First-principles data

We ran vdW-DF3-opt1 on lithium tetraselenophosphate in I-42m and found that its elastic Debye temperature θD is 196.0 K.
We ran DFT-HSE06 on TiPd2 in I4/mmm (uniaxial strain ∥ [100]: -1.5%) and found that its calculated E_gap is 0.0 eV.